Simulation summary

Task: estimate the SG4 result for Sc$_4$Pt$_3$Zn in P4/mmm, #123 (+0.8% isotropic strain within the (001) plane).
Answer: average DOS within approximately ±0.2 eV of the Fermi level 0.553 states/eV per atom and mean in-plane stress σ$_∥$ (positive = tensile) 1.440 GPa